r²SCAN+rVV10 shifted to the HSE06 gap predicts that Ba4SbTe2I [P2/m] has a static refractive index n(0) of 2.52, a high-frequency dielectric constant of 6.36, a refractive index at 589 nm of 2.72, a long-wavelength birefringence of 0.062, a birefringence at a wavelength of 589 nm of 0.187 and a direct optical absorption onset E_onset at 1 μm⁻¹ of 1.08 eV.

DFT-r2SCAN gives Hf2CoIrAs2 [Pm] a mean atoms-in-molecules (AIM) basin volume for Hf of 13.7 Å^3, a mean atoms-in-molecules (AIM) basin volume for Co of 14.4 Å^3, a mean atoms-in-molecules (AIM) basin volume for Ir of 21.9 Å^3 and a mean atoms-in-molecules (AIM) basin volume for As of 20.5 Å^3.